Calculated properties

Formula & Theory & Remark & Result \\
\hline
interstitial O$_{2}$ in a-InGaZnO with In:Ga:Zn = 1:4:1 & DD-PBE0 & a learned potential made the glass; not checked against measurements; it may sooner change its charge at most sites; a lower hop is often missed; one hop doesn't show how mobile it is & standard deviation σ over sites neighbouring voids of the smallest energy barrier for O$_{2}$ to reach another site in one jump in the 0 charge state 0.84 eV \\
interstitial O$_{2}$ in a-InGaZnO with In:Ga:Zn = 4:1:1 & r²SCAN & a learned potential made the glass; not checked against measurements; it may sooner change its charge at most sites; a lower hop is often missed; one hop doesn't show how mobile it is; the sites that gave a value needn't be typical & standard deviation σ over sites neighbouring voids of the smallest energy barrier for O$_{2}$ to reach another site in one jump in the 0 charge state 0.88 eV \\
interstitial N$_{2}$ in a-InGaZnO with In:Ga:Zn = 1:2:1 & HSE & a learned potential made the glass; not checked against measurements; a lower hop is often missed; one hop doesn't show how mobile it is & standard deviation σ over sites neighbouring voids of the smallest energy barrier for N$_{2}$ to reach another site in one jump in the 0 charge state 0.91 eV \\